DFT results

When Ti at the Cu(111)/Ru(0001) coincidence interface (most favourable solute site, one atom per 0.72 nm² of interface, 13:12 surface-cell matching, twisted by 16.1°, Ru lattice strained -2.7% and -2.7%) is calculated with DFT-r2SCAN (remark: an idealized interface, with no sites tried inside the Ru), the closest Ti-Ru separation at the solute atom is 2.27 Å, the closest Ti-Cu separation at the solute atom is 2.57 Å, the atoms-in-molecules (AIM) charge of the Ti solute atom is 1.38 e and the Voronoi polyhedral volume of the Ti solute atom is 13.1 Å3.
We ran DFT-r2SCAN on Ti substituting for Ru at the Σ5 (310)[001] symmetric tilt grain boundary in RuAl with the CsCl structure (most favorable segregation site, 1 solute per 0.84 nm²) and found that its closest Ti-Ru separation at the solute atom is 2.42 Å, its closest Ti-Al separation at the solute atom is 2.58 Å, its atoms-in-molecules (AIM) charge of the Ti solute atom is 1.35 e, its m_Hirshfeld of the Ti solute is 0.00 Bohr magnetons and its Voronoi polyhedral volume of the Ti solute atom is 15.7 Å3.